* PF3 (phosphorus trifluoride) [Ama2, no. 40]: HSEsol (remark: doubtful: the result may owe much to the strain of another method's geometry) reflectance at 589 nm 3.099 %, real refractive index (589 nm) 1.427, real refractive index (193 nm) 1.631, extinction coefficient k at 193 nm 0.000
* Zn2SnSiAs4 [I-42m]: PET-MAD-S 1.6 (machine-learned potential) volume per atom 23.3 Å³ per atom
* GeSn [C2/m, no. 12], +0.8% isotropic strain within the (001) plane: DFT-r2SCAN volume per atom 29.0 Å³ per atom
* BeCd2SeTe2 [Cm, no. 8], keeping the BeZn2Te2Se lattice: HSE12 calculated band gap Eg 1.98 eV
* Ir2Ni3 [I4/mmm, no. 139]: PBEsol+DMFT max. long-lived d moment (PM state) 0.171 Bohr magnetons, largest instantaneous d-shell magnetic moment 1.067 Bohr magnetons, quasiparticle mass enhancement 1/Z 1.389
* AlCu6Sn [P-6m2, no. 187], keeping the Cu6InSn lattice: SevenNet-l3i5 (machine-learned potential) stiffness matrix element C44 26.33 GPa, Poisson's ratio from the Hill-averaged bulk and shear moduli 0.377, longitudinal sound speed in the polycrystalline material 3.872 km/s, transverse sound velocity vt of the polycrystalline aggregate 1.722 km/s, θD^el 237.9 K
* Al5As6Ga [Pmm2, no. 25], pressure: 0.5 GPa: DFT-PBEsol (remark: without LO-TO splitting) top zone-centre optical mode 380 cm-1
* LiLu2O6Ru [C2/m, no. 12]: AK13 (remark: doubtful) me* 2.28 m0